formula; symmetry; case; theory; remark; result
NiSi3P4; I-42m, no. 121; valence-band holes; HSE06 + spin-orbit coupling; -; "Seebeck coefficient (1e+18 cm⁻³ doping, 900 K) 344 uV/K; Seebeck coefficient (1e+19 cm⁻³ doping, 900 K) 504 uV/K; Seebeck coefficient (1e+20 cm⁻³ doping, 900 K) 321 uV/K; Seebeck coefficient (1e+21 cm⁻³ doping, 900 K) 153 uV/K"
monoclinic BiBaO3; C2/m, no. 12; conduction electrons; HSE06 + spin-orbit coupling; -; "Seebeck coefficient (1e+18 cm⁻³ doping, 900 K) -177 uV/K; Seebeck coefficient (1e+19 cm⁻³ doping, 900 K) -311 uV/K; Seebeck coefficient (1e+20 cm⁻³ doping, 900 K) -181 uV/K"
PtGeSe4; C2/m; electrons; HSE06 + spin-orbit coupling; -; "Seebeck coefficient (1e+18 cm⁻³ doping, 900 K) -420 uV/K; Seebeck coefficient (1e+19 cm⁻³ doping, 900 K) -544 uV/K; Seebeck coefficient (1e+20 cm⁻³ doping, 900 K) -354 uV/K; Seebeck coefficient (1e+21 cm⁻³ doping, 900 K) -176 uV/K"
Te2SeO7; Pmn2_1, no. 31; valence-band holes; HSE06 + spin-orbit coupling; -; "Seebeck coefficient (1e+18 cm⁻³ doping, 900 K) 705 uV/K; Seebeck coefficient (1e+19 cm⁻³ doping, 900 K) 507 uV/K; Seebeck coefficient (1e+20 cm⁻³ doping, 900 K) 310 uV/K; Seebeck coefficient (1e+21 cm⁻³ doping, 900 K) 122 uV/K"
ThNCl; P4/nmm, no. 129; valence-band holes; r2SCAN + spin-orbit coupling; -; "Seebeck coefficient (1e+18 cm⁻³ doping, 900 K) 805 uV/K; Seebeck coefficient (1e+19 cm⁻³ doping, 900 K) 606 uV/K; Seebeck coefficient (1e+20 cm⁻³ doping, 900 K) 408 uV/K; Seebeck coefficient (1e+21 cm⁻³ doping, 900 K) 211 uV/K"
TlGaSe2; I4/mcm; electrons; r2SCAN + spin-orbit coupling; The undoped crystal's own electrons and holes change the coefficient by 10 μV/K or more up to 10¹⁸ per cm³ at 600 K and up to 10¹⁹ at 900 K, and the second set's often at heavier doping and lower temperature too. Those values hang on the gap, and on giving electrons and holes the same relaxation time. r2SCAN usually makes a gap too narrow. HSE06 gives these bands a gap of 0.73 eV; "Seebeck coefficient (1e+18 cm⁻³ doping, 900 K) -183 uV/K; Seebeck coefficient (1e+19 cm⁻³ doping, 900 K) -321 uV/K; Seebeck coefficient (1e+20 cm⁻³ doping, 900 K) -169 uV/K"
ordered CdTe0.75Se0.25; R3m, no. 160; valence-band holes; r2SCAN + spin-orbit coupling; The undoped crystal's own electrons and holes change the coefficient by 10 μV/K or more up to 10¹⁹ per cm³ at 900 K, and the second set's often at heavier doping and lower temperature too. Those values hang on the gap, and on giving electrons and holes the same relaxation time. r2SCAN usually makes a gap too narrow. HSE06 gives these bands a gap of 0.91 eV; "Seebeck coefficient (1e+18 cm⁻³ doping, 900 K) 88 uV/K; Seebeck coefficient (1e+19 cm⁻³ doping, 900 K) 364 uV/K; Seebeck coefficient (1e+20 cm⁻³ doping, 900 K) 203 uV/K; Seebeck coefficient (1e+21 cm⁻³ doping, 900 K) 93 uV/K"
C16H12Ag2N8; P-1; holes; r2SCAN + spin-orbit coupling; -; "Seebeck coefficient (1e+18 cm⁻³ doping, 900 K) 722 uV/K; Seebeck coefficient (1e+19 cm⁻³ doping, 900 K) 523 uV/K; Seebeck coefficient (1e+20 cm⁻³ doping, 900 K) 325 uV/K; Seebeck coefficient (1e+21 cm⁻³ doping, 900 K) 125 uV/K"
tetragonal BiOBr; P4/nmm; holes; HSE06 + spin-orbit coupling; -; "Seebeck coefficient (1e+18 cm⁻³ doping, 900 K) 816 uV/K; Seebeck coefficient (1e+19 cm⁻³ doping, 900 K) 617 uV/K; Seebeck coefficient (1e+20 cm⁻³ doping, 900 K) 420 uV/K; Seebeck coefficient (1e+21 cm⁻³ doping, 900 K) 227 uV/K"
Nd4Cu2O7; C2/m; electrons; DFT-HSE06; -; "Seebeck coefficient (1e+18 cm⁻³ doping, 900 K) -600 uV/K; Seebeck coefficient (1e+19 cm⁻³ doping, 900 K) -404 uV/K; Seebeck coefficient (1e+20 cm⁻³ doping, 900 K) -232 uV/K; Seebeck coefficient (1e+21 cm⁻³ doping, 900 K) -130 uV/K"
PdSeO4; C2/c, no. 15; valence-band holes; r2SCAN + spin-orbit coupling; "The undoped crystal's own electrons and holes change the coefficient by 10 μV/K or more up to 10¹⁸ per cm³ at 900 K, and the second set's often at heavier doping and lower temperature too. Those values hang on the gap, and on giving electrons and holes the same relaxation time. r2SCAN usually makes a gap too narrow. HSE06 gives these bands a gap of 3.26 eV; The holes are so heavy that they may hop rather than move in bands, which the calculation assumes"; "Seebeck coefficient (1e+18 cm⁻³ doping, 900 K) 811 uV/K; Seebeck coefficient (1e+19 cm⁻³ doping, 900 K) 640 uV/K; Seebeck coefficient (1e+20 cm⁻³ doping, 900 K) 442 uV/K; Seebeck coefficient (1e+21 cm⁻³ doping, 900 K) 242 uV/K"
TmNiSb; F-43m; holes; r2SCAN + spin-orbit coupling; The undoped crystal's own electrons and holes change the coefficient by 10 μV/K or more up to 10¹⁹ per cm³ at 600 K and up to 10²⁰ at 900 K, and the second set's often at heavier doping and lower temperature too. Those values hang on the gap, and on giving electrons and holes the same relaxation time. In the DFT code and without spin-orbit coupling, HSE06 gives these bands a gap of 0.41 eV; "Seebeck coefficient (1e+18 cm⁻³ doping, 900 K) 38 uV/K; Seebeck coefficient (1e+19 cm⁻³ doping, 900 K) 96 uV/K; Seebeck coefficient (1e+20 cm⁻³ doping, 900 K) 216 uV/K; Seebeck coefficient (1e+21 cm⁻³ doping, 900 K) 90 uV/K"
tantalum platinum sulfide Ta2Pt3S8; Pbam, no. 55; valence-band holes; r2SCAN + spin-orbit coupling; The undoped crystal's own electrons and holes change the coefficient by 10 μV/K or more up to 10¹⁸ per cm³ at 600 K and up to 10¹⁹ at 900 K, and the second set's often at heavier doping and lower temperature too. Those values, of which some even have their sign reversed, hang on the gap, and on giving electrons and holes the same relaxation time. r2SCAN usually makes a gap too narrow. HSE06 gives these bands a gap of 1.15 eV; "Seebeck coefficient (1e+18 cm⁻³ doping, 900 K) -184 uV/K; Seebeck coefficient (1e+19 cm⁻³ doping, 900 K) 398 uV/K; Seebeck coefficient (1e+20 cm⁻³ doping, 900 K) 303 uV/K; Seebeck coefficient (1e+21 cm⁻³ doping, 900 K) 138 uV/K"
eulytite (Bi4Si3O12); -; conduction electrons; HSE06 + spin-orbit coupling; -; "Seebeck coefficient (1e+18 cm⁻³ doping, 900 K) -788 uV/K; Seebeck coefficient (1e+19 cm⁻³ doping, 900 K) -589 uV/K; Seebeck coefficient (1e+20 cm⁻³ doping, 900 K) -391 uV/K; Seebeck coefficient (1e+21 cm⁻³ doping, 900 K) -192 uV/K"
La3Mg2Sb3O14; R-3m; holes; HSE06 + spin-orbit coupling; -; "Seebeck coefficient (1e+18 cm⁻³ doping, 900 K) 835 uV/K; Seebeck coefficient (1e+19 cm⁻³ doping, 900 K) 636 uV/K; Seebeck coefficient (1e+20 cm⁻³ doping, 900 K) 438 uV/K; Seebeck coefficient (1e+21 cm⁻³ doping, 900 K) 244 uV/K"
CuBaSF; P4/nmm, no. 129; valence-band holes; r2SCAN + spin-orbit coupling; -; "Seebeck coefficient (1e+18 cm⁻³ doping, 900 K) 747 uV/K; Seebeck coefficient (1e+19 cm⁻³ doping, 900 K) 549 uV/K; Seebeck coefficient (1e+20 cm⁻³ doping, 900 K) 350 uV/K; Seebeck coefficient (1e+21 cm⁻³ doping, 900 K) 156 uV/K"
In2C3N6; R-3c, no. 167; valence-band holes; HSE06 + spin-orbit coupling; -; "Seebeck coefficient (1e+18 cm⁻³ doping, 900 K) 812 uV/K; Seebeck coefficient (1e+19 cm⁻³ doping, 900 K) 614 uV/K; Seebeck coefficient (1e+20 cm⁻³ doping, 900 K) 415 uV/K; Seebeck coefficient (1e+21 cm⁻³ doping, 900 K) 218 uV/K"
Cu2HgGeSe2S2; C2; electrons; HSE06 + spin-orbit coupling; -; "Seebeck coefficient (1e+18 cm⁻³ doping, 900 K) -354 uV/K; Seebeck coefficient (1e+19 cm⁻³ doping, 900 K) -192 uV/K; Seebeck coefficient (1e+20 cm⁻³ doping, 900 K) -102 uV/K"
Na2SO4-V; -; conduction electrons; HSE06 + spin-orbit coupling; -; "Seebeck coefficient (1e+18 cm⁻³ doping, 900 K) -554 uV/K; Seebeck coefficient (1e+19 cm⁻³ doping, 900 K) -356 uV/K; Seebeck coefficient (1e+20 cm⁻³ doping, 900 K) -171 uV/K"
Cu2InGaS4; I-4; holes; HSE06 + spin-orbit coupling; -; "Seebeck coefficient (1e+18 cm⁻³ doping, 900 K) 753 uV/K; Seebeck coefficient (1e+19 cm⁻³ doping, 900 K) 555 uV/K; Seebeck coefficient (1e+20 cm⁻³ doping, 900 K) 358 uV/K; Seebeck coefficient (1e+21 cm⁻³ doping, 900 K) 170 uV/K"
magnesium zinc fluoride MgZn2F6; P-31m, no. 162; valence-band holes; HSE06 + spin-orbit coupling; -; "Seebeck coefficient (1e+18 cm⁻³ doping, 900 K) 873 uV/K; Seebeck coefficient (1e+19 cm⁻³ doping, 900 K) 675 uV/K; Seebeck coefficient (1e+20 cm⁻³ doping, 900 K) 477 uV/K; Seebeck coefficient (1e+21 cm⁻³ doping, 900 K) 283 uV/K"
HfTi2Pt4Sb4; I-42m; electrons; r2SCAN + spin-orbit coupling; The undoped crystal's own electrons and holes change the coefficient by 10 μV/K or more up to 10¹⁹ per cm³ at 900 K, and the second set's often at heavier doping and lower temperature too. Those values hang on the gap, and on giving electrons and holes the same relaxation time. HSE06 gives these bands a gap of 1.36 eV; "Seebeck coefficient (1e+18 cm⁻³ doping, 900 K) -196 uV/K; Seebeck coefficient (1e+19 cm⁻³ doping, 900 K) -512 uV/K; Seebeck coefficient (1e+20 cm⁻³ doping, 900 K) -343 uV/K; Seebeck coefficient (1e+21 cm⁻³ doping, 900 K) -168 uV/K"
InAgCs2Cl6 double perovskite; Fm-3m, no. 225; conduction electrons; HSE06 + spin-orbit coupling; -; "Seebeck coefficient (1e+18 cm⁻³ doping, 900 K) -480 uV/K; Seebeck coefficient (1e+19 cm⁻³ doping, 900 K) -285 uV/K; Seebeck coefficient (1e+20 cm⁻³ doping, 900 K) -115 uV/K"
barium indium telluride BaIn2Te4; Cccm, no. 66; valence-band holes; HSE06 + spin-orbit coupling; -; "Seebeck coefficient (1e+18 cm⁻³ doping, 900 K) 664 uV/K; Seebeck coefficient (1e+19 cm⁻³ doping, 900 K) 467 uV/K; Seebeck coefficient (1e+20 cm⁻³ doping, 900 K) 273 uV/K; Seebeck coefficient (1e+21 cm⁻³ doping, 900 K) 105 uV/K"